Computed values

* Li3PmSm2Te6 (space group C2/m): r2SCAN+rVV10 shifted to the HSE06 gap refractive index at long wavelengths 2.80, electronic permittivity 7.84, refractive index at 589 nm 3.26, birefringence at long wavelengths 0.123, birefringence at 589 nm 0.244, onset of direct absorption at 1 per μm 2.62 eV